Calculated properties

With EAM (force field), we obtain for WAu3 (space group Pmmn) (+1.5% uniaxial strain along [010]) an energy relative to the unstrained cell of 0.974 meV/atom and a uniaxial stress, positive in tension of 1.149 GPa.

With GGA-PBEsol, we obtain for Fe2CoNiGe8 (space group Immm) (+1.6% biaxial strain in the (010) plane) a density of states within about 0.4 eV of the Fermi level of 0.394 states/eV per atom, a spin polarisation near the Fermi level of 21.62 %, a largest spin moment on one atom of 0.679 μB, an energy relative to the unstrained cell of 7.814 meV/atom and a mean in-plane stress, positive in tension of 4.524 GPa.

With r²SCAN, we obtain for NbCoNiAl (space group P4/nmm) (remark: doubtful) a magnetic moment of 0.41 μB/atom.

Calculations on MgHg3S2Se2 (space group R-3m, rhombohedral) with LDA (remark: doubtful: it includes the strain energy of another functional's geometry) yield a formation energy of -0.43 eV/atom.

Calculations on TaMnCu6 (space group P4/mmm, tetragonal) with PET-OMat-S (machine-learned potential) (remark: without LO-TO splitting) yield a highest zone-center phonon of 258 cm-1.

With SevenNet-0 (machine-learned potential), we obtain for V3Nb3Ge2Si (space group P-62m, hexagonal) an elastic constant C44 of 51.11 GPa, a Poisson's ratio (Hill average) of 0.389, a longitudinal speed of sound in a polycrystal of 5.447 km/s, a transverse speed of sound in a polycrystal of 2.323 km/s and an elastic Debye temperature of 315.3 K.

With GGA-PBEsol, we obtain for MnCu4Hg5 (space group P4/mmm) (+1.2% biaxial strain in the (001) plane) a volume of 16.1 Å³/atom.

Calculations on NbPt3S3Se5 (space group P3m1, trigonal) (+2.25% uniaxial strain along [0001]) with r2SCAN+D3(BJ) yield a mean transverse strain of -0.222 %.

Calculations on V3Al (space group Cmcm, orthorhombic) with HSE yield a bulk modulus of 179 GPa.

Calculations on Fe13Ge3 (space group Pm-3m, cubic) (+1.5% uniaxial strain along [110]) with GGA-PBEsol yield a magnetic moment of 1.56 μB/atom.

Calculations on TiRhAuSn (space group F-43m, cubic) with PET-MAD-S 1.6 (machine-learned potential) yield a formation energy of -0.41 eV/atom.

Calculations on SrLaFeSnO6 (space group Pc, monoclinic) with r²SCAN (remark: not the ground state) yield a magnetic moment of 0.50 μB/atom.

Calculations on N (space group P-1) (+1.5% uniaxial strain along [010], other dimensions held) with r2SCAN+D3(BJ) yield an electron effective mass of 1.33 m_e.

Calculations on Fe2Pt6CuAg (space group Cm, monoclinic) with v2-sregTM yield a density of states within about 0.2 eV of the Fermi level of 0.622 states/eV per atom, a spin polarisation near the Fermi level of -34.36 % and a largest spin moment on one atom of 3.170 μB.

Calculations on RaSnCl6 (space group R-3, rhombohedral) with TASK yield an electron effective mass of 0.89 m_e.

Calculations on MgLaNi2Sn2 (space group P-3m1, trigonal) with HSE yield a theoretical band gap of 0.00 eV.